DFT results

| crystal | system | functional | remark | energy barrier [eV] |
|---|---|---|---|---|
| bare (100) face of TiN | reaction C2H3O2* → C2H3O* + O* at a full inhibitor layer of acetic acid (bound by AcOH → C2H3O2* + ½ H2; 5.6 per nm²), in-plane cell area 1.78 nm² | optB88-vdW//r2SCAN+rVV10 | r2SCAN+rVV10 missed its lab check on layers' densities and losses | 2.22 |